Simulation summary

1. GaH₂Br₅ in P1: r2SCAN+rVV10 number of electrons in occupied 4s states per Ga atom 1.0, barycentre of the filled part of the Ga 4s band referenced to the valence band edge E_v -7.15 eV, number of electrons in occupied 4p states per Ga atom 1.6, number of electrons in occupied 1s states per H atom 0.6, barycentre of the filled part of the H 1s band referenced to the valence band edge E_v -4.97 eV, number of electrons in occupied 4p states per Br atom 5.2
2. Rb₂MnZr₃S₈ in R3m: r2SCAN+rVV10 number of electrons in occupied 4p states per Rb atom 6.0, barycentre of the filled part of the Rb 4p band referenced to the valence band edge E_v -11.26 eV, number of electrons in occupied 3d states per Mn atom 5.3, barycentre of the filled part of the Mn 3d band referenced to the valence band edge E_v -2.62 eV, number of electrons in occupied 4d states per Zr atom 2.6, number of electrons in occupied 3p states per S atom 4.8
3. Np₃P₄ in I4̄3d: DFT-r2SCAN number of electrons in occupied 6d states per Np atom 2.6, number of electrons in occupied 5f states per Np atom 4.0, barycentre of the filled part of the Np 5f band referenced to the valence band edge E_v -0.99 eV, number of electrons in occupied 3p states per P atom 3.4, barycentre of the filled part of the P 3p band referenced to the valence band edge E_v -2.35 eV
4. Ti₆NiZn₅ in Immm: DFT-r2SCAN number of electrons in occupied 3d states per Ti atom 3.2, Ti 3d-band center vs. E_F (occupied states) -1.62 eV, number of electrons in occupied 3d states per Ni atom 8.7, Ni 3d-band center vs. E_F (occupied states) -2.73 eV, number of electrons in occupied 3d states per Zn atom 9.9, Zn 3d-band center vs. E_F (occupied states) -7.43 eV
5. La₃Bi₂Se in Immm: r2SCAN+rVV10 number of electrons in occupied 5d states per La atom 2.0, number of electrons in occupied 4f states per La atom 0.2, La 4f-band center vs. E_F (occupied states) -1.93 eV, number of electrons in occupied 6s states per Bi atom 1.6, Bi 6s-band center vs. E_F (occupied states) -10.85 eV, number of electrons in occupied 6p states per Bi atom 3.7
6. Hf3Pd2CuZn3 in P-62m: DFT-r2SCAN number of electrons in occupied 3d states per Zn atom 9.9, Zn 3d-band center vs. E_F (occupied states) -7.27 eV
7. LaFeCoGe2 in I-4m2: DFT-r2SCAN number of electrons in occupied 3d states per Co atom 7.8, Co 3d-band center vs. E_F (occupied states) -2.18 eV, number of electrons in occupied 4s states per Ge atom 1.4, Ge 4s-band center vs. E_F (occupied states) -9.08 eV, number of electrons in occupied 4p states per Ge atom 3.1, Ge 4p-band center vs. E_F (occupied states) -3.11 eV
8. MnCu₈Ga₂ in C2/m: DFT-r2SCAN number of electrons in occupied 4p states per Ga atom 2.8, Ga 4p-band center vs. E_F (occupied states) -4.27 eV
9. MnTeI in Pmmn: r2SCAN+rVV10 number of electrons in occupied 5p states per I atom 5.4, I 5p-band center vs. E_F (occupied states) -2.86 eV
10. YRu₂Ge₃ in Cmcm: DFT-r2SCAN number of electrons in occupied 4p states per Ge atom 2.6, Ge 4p-band center vs. E_F (occupied states) -3.27 eV
11. Zr₃As in P4₂/n: DFT-r2SCAN number of electrons in occupied 4d states per Zr atom 3.1, Zr 4d-band center vs. E_F (occupied states) -1.58 eV, number of electrons in occupied 4s states per As atom 1.5, As 4s-band center vs. E_F (occupied states) -11.85 eV, number of electrons in occupied 4p states per As atom 3.7, As 4p-band center vs. E_F (occupied states) -4.08 eV
12. TiCrFeGa in F4̄3m: DFT-r2SCAN number of electrons in occupied 4s states per Ga atom 1.2, barycentre of the filled part of the Ga 4s band referenced to the valence band edge E_v -7.68 eV, number of electrons in occupied 4p states per Ga atom 2.7, barycentre of the filled part of the Ga 4p band referenced to the valence band edge E_v -3.42 eV
13. TiPd₄Zn₂Ga in P4/mmm: DFT-r2SCAN number of electrons in occupied 3d states per Ti atom 2.8, Ti 3d-band center vs. E_F (occupied states) -2.40 eV, number of electrons in occupied 4d states per Pd atom 9.4, Pd 4d-band center vs. E_F (occupied states) -3.75 eV, number of electrons in occupied 3d states per Zn atom 10, Zn 3d-band center vs. E_F (occupied states) -7.59 eV
14. CrPaSe₄ in C2/c: DFT-r2SCAN number of electrons in occupied 3d states per Cr atom 4.7, barycentre of the filled part of the Cr 3d band referenced to the valence band edge E_v -2.33 eV, number of electrons in occupied 6d states per Pa atom 2.7, number of electrons in occupied 5f states per Pa atom 1.7, barycentre of the filled part of the Pa 5f band referenced to the valence band edge E_v -1.54 eV, number of electrons in occupied 4p states per Se atom 4.4
15. KCoCrSe₃ in P2₁/m: DFT-r2SCAN number of electrons in occupied 3p states per K atom 6.0, barycentre of the filled part of the K 3p band referenced to the valence band edge E_v -14.34 eV, number of electrons in occupied 3d states per Co atom 7.5, barycentre of the filled part of the Co 3d band referenced to the valence band edge E_v -2.69 eV, number of electrons in occupied 3d states per Cr atom 4.7, barycentre of the filled part of the Cr 3d band referenced to the valence band edge E_v -2.23 eV
16. LiAg₂IBr₆ in P1: r2SCAN+rVV10 number of electrons in occupied 4d states per Ag atom 9.9, barycentre of the filled part of the Ag 4d band referenced to the valence band edge E_v -2.54 eV, number of electrons in occupied 5p states per I atom 4.3, barycentre of the filled part of the I 5p band referenced to the valence band edge E_v -4.14 eV, number of electrons in occupied 4p states per Br atom 5.4, barycentre of the filled part of the Br 4p band referenced to the valence band edge E_v -2.44 eV
17. SmRh₂Ge₂ in I4/mmm: DFT-r2SCAN number of electrons in occupied 4p states per Ge atom 2.8, Ge 4p-band center vs. E_F (occupied states) -3.86 eV
18. MgZn3Al in P21/m: DFT-r2SCAN number of electrons in occupied 3d states per Zn atom 10, Zn 3d-band center vs. E_F (occupied states) -8.04 eV, number of electrons in occupied 3p states per Al atom 3.2, Al 3p-band center vs. E_F (occupied states) -3.82 eV
19. Mg₂Pt₄Al₃ in Cmce: DFT-r2SCAN number of electrons in occupied 5d states per Pt atom 9.2, Pt 5d-band center vs. E_F (occupied states) -3.83 eV, number of electrons in occupied 3p states per Al atom 2.4, Al 3p-band center vs. E_F (occupied states) -4.17 eV
20. C₆H₁₆Br₄CuN₂ in P1̄: r2SCAN+rVV10 number of electrons in occupied 2p states per C atom 2.9, barycentre of the filled part of the C 2p band referenced to the valence band edge E_v -5.31 eV, number of electrons in occupied 4p states per Br atom 5.6, barycentre of the filled part of the Br 4p band referenced to the valence band edge E_v -1.44 eV
21. Ba₂CuWO₆ in I4/mmm: DFT-r2SCAN number of electrons in occupied 2p states per O atom 5.1, barycentre of the filled part of the O 2p band referenced to the valence band edge E_v -2.64 eV
22. SrLa₅Sb₆ in C2/m: r2SCAN+rVV10 number of electrons in occupied 5d states per La atom 2.0, number of electrons in occupied 4f states per La atom 0.1, La 4f-band center vs. E_F (occupied states) -0.69 eV, number of electrons in occupied 5s states per Sb atom 1.6, Sb 5s-band center vs. E_F (occupied states) -8.00 eV, number of electrons in occupied 5p states per Sb atom 4.0
23. Ca₂ScPt₄Ge₃ in P4̄m2: DFT-r2SCAN number of electrons in occupied 3d states per Sc atom 1.9, Sc 3d-band center vs. E_F (occupied states) -2.70 eV, number of electrons in occupied 5d states per Pt atom 9.1, Pt 5d-band center vs. E_F (occupied states) -3.89 eV, number of electrons in occupied 4s states per Ge atom 1.5, Ge 4s-band center vs. E_F (occupied states) -9.31 eV
24. CaLaIr₄ in F4̄3m: DFT-r2SCAN number of electrons in occupied 5d states per La atom 2.4, La 5d-band center vs. E_F (occupied states) -2.91 eV, number of electrons in occupied 4f states per La atom 0.3, La 4f-band center vs. E_F (occupied states) -1.87 eV, number of electrons in occupied 5d states per Ir atom 8.0, Ir 5d-band center vs. E_F (occupied states) -2.65 eV